First-principles data

Formula & Space group & System & Theory & Remark & Result \\
\hline
ordered Hf$_{0.5}$Zr$_{0.5}$O$_2$ & Pc & substitutional Sc on the Hf site paired with substitutional Y on the Hf site, an ordered alloy, in its lowest form at each charge & DD-r2SCAN & not checked against measurements & relaxation volume ΔV$_{rel}$ of the 0 charge state 12.3 Å^3; strain derivative of the formation energy in charge state 0 under tensile biaxial strain in the (001) plane -171 meV/%; strain derivative of the defect formation energy under uniaxial tension along [100], charge state 0 -3 meV/% \\
cyclo[CH$_2$CH$_2$CH$_2$CH$_2$CH$_2$CH$_2$CH$_2$CH$_2$]* → cyclo[CH$_2$CH$_2$CH$_2$CH$_2$CH$_2$CH$_2$CH$_2$CH]* + H* on Al/Cu-terminated θ-CuAl$_2$(101) & - & - & harmonic transition-state theory on r2SCAN+rVV10//rev-vdW-DF2 & the same calculation in rev-vdW-DF2 missed its lab check on barriers & lg(k$_{fwd}$/s⁻¹) at 200 °C -1.5; lg(k$_{fwd}$/s⁻¹) at 300 °C 0.9; lg(k$_{fwd}$/s⁻¹) at 400 °C 2.6; log10(k$_{rev}$/s⁻¹) at 300 °C, per site at unit coverages 0.0; log10 of the reaction probability per incident gas molecule at 300 °C -11.3 \\
monoclinic ZrO2 & P21/c & Pt on Zr's site, net spin 1 μB at charge -3 and 0 μB at charge -4, in a metastable form at charge -3 & HSE06 & it has rearranged away from the named sites; one charge is never the lowest (negative U); such barriers missed their lab check, and real ones can be far lower & height of the crossing point above the initial-state minimum in the configuration coordinate diagram, electron capture at q = -3 0.01 eV; nonradiative electron capture barrier in the Marcus approximation, charge state -3 before capture 0.02 eV \\
4H-SiC & - & substitutional B on the C site paired with substitutional Cl on the C site, 4H polytype, charge -1, spin 1/2, on the hexagonal site of C and the quasi-cubic site of C, about C1 symmetry, nucleus: C with 4 Si at 1.83 to 1.90 Å, 1.83 Å from the atom with the most spin & PBEsol on HSE06 geometries & - & ¹³C isotropic hyperfine parameter a$_{iso}$ 21.8 MHz; b(¹³C) (where A∥ = a + 2b) 2.23 MHz; Voronoi spin population of the atom 0.034 electrons \\
monoclinic HfO$_2$ & - & substitutional Sn on the Hf site paired with substitutional Ta on the Hf site, net spin 1 μB at charge -2 and 2 μB at charge -3 & r2SCAN & the pair isn't bound at some charges; one charge would lose its carrier to a band & generalized coordinate change ΔQ, charge states -2/-3 1.68 amu^½ Å; max. atomic displacement, -2/-3 0.09 Å \\
aqueous-phase Ge–O bond breaking by the HF$_2$⁻ anion in germanium silicate modeled by the GeF$_3$-OSi(OH)$_3$ cluster & - & 3 further explicit waters, etchant at 1 mol/L, an alternative to the lowest path found, associative path & PBE0-D3(BJ)/SMD//B3LYP-D4 & this method missed its lab check; rough, as a constrained structure stands in for a saddle & largest free energy barrier at 25 °C measured from the reactants or any preceding minimum 37.0 kJ/mol \\
alpha-Al$_2$O$_3$ & - & Co interstitial, charge 0, spin 1/2, about C1 symmetry, nucleus: O with 4 Al at 1.82 to 2.22 Å and 1 Co at 1.97 Å, 1.97 Å from the atom with the most spin & r2SCAN on HSE06 geometries & this charge is never the stable one; in a test radical the isotropic part was over 25% off the all-electron value & isotropic ¹⁷O HFCC -0.73 MHz; uniaxial hyperfine constant b of the oxygen-17 nucleus (A∥ = a + 2b) -5.03 MHz \\
wurtzite AlN & P6$_3$mc & substitutional Os on the Al site, charge -2, spin 3/2, about C3v symmetry, nucleus: Al with 4 N at 1.87 to 1.90 Å, 5.22 Å from the atom with the most spin, mean of 6 alike & PBEsol on HSE06 geometries & - & quadrupole coupling constant C$_Q$(²⁷Al) 2.32 MHz; Voronoi spin population of the atom 0.004 electrons \\
amorphous In-Zn oxide (In:Zn = 1:5) & - & O atom (neighbours Zn at 1.90 Å (which has 4 O), Zn at 2.02 Å (3 O), In at 2.10 Å (6 O), In at 2.37 Å (4 O); 3.08 Å from the defect) at an O vacancy holding one H (charge -1; as H on metal; the missing O was bonded to 4 Zn; nearest metals Zn at 1.9 Å, Zn at 1.9 Å, Zn at 2.0 Å, Zn at 2.5 Å and In at 3.0 Å) & r2SCAN ΔSCF & not checked against measurements; a learned potential made the glass; it may ionize in a larger cell; metals trap two of the electrons, and in HSE06 such forms are almost never as stable as charge +1; without the cell's charged background, about 0.2 eV higher per unit of positive charge & O 1s binding energy relative to the average for oxygen in the defect-free film -0.75 eV \\
TaN & P$\bar{6}$m2 & freestanding [2$\bar{1}$$\bar{1}$0]-oriented nanowire, 1.56 nm in diameter,, 52 atoms per repeat, as Ta26N26 & r2SCAN & - & N$_{broken}$/N$_{bulk}$ for bonds no longer than 2.67 Å in the ideal cut 14 %; share of atoms with fewer nearest neighbours than in the bulk (ideal cut) 40 % \\
gaseous IrO(OH) & - & name: hydroxooxoiridium & binary-encounter-Bethe (BEB) theory on G0W0 levels//ωB97X-D3(BJ) & not checked against measurements & total electron-impact ionization cross section at 70 eV 9.46 Å²; total electron-impact ionization cross section at 100 eV 9.44 Å²; total electron-impact ionization cross section at 200 eV 7.88 Å²; total electron-impact ionization cross section at 500 eV 4.84 Å²; total electron-impact ionization cross section at 1000 eV 2.99 Å² \\
Ge(111) surface covered with adsorbed hydrogen & - & reaction SiH3CH3(g) + H* → SiH2CH3* + H2(g) (exchange with a surface group; the two bonds swap partners) at a surface Ge atom, 1.25 nm² cell & transition-state theory on rev-vdW-DF2//r2SCAN+rVV10 & not checked against measurements & log10 of the reaction rate per free site in s⁻¹ from the gas at 1 Torr and 300 °C -15.1; log10 of the reaction rate per free site in s⁻¹ from the gas at 1 Torr and 400 °C -12.4; log10 of the reaction rate per free site in s⁻¹ from the gas at 1 Torr and 500 °C -10.4; log10 k (s⁻¹) for barrier crossing from the adsorbed state, 300 °C -6.6 \\